Simulation summary

Task: estimate the PBE+U result for Er4EuRh6Sn18 in F-43m.
Answer: formation energy from the elements -0.55 eV/atom

Task: estimate the WC result for SrCaRu2O6 in I-42m (remark: doubtful: it includes the strain energy of another functional's geometry).
Answer: formation energy from the elements -1.87 eV/atom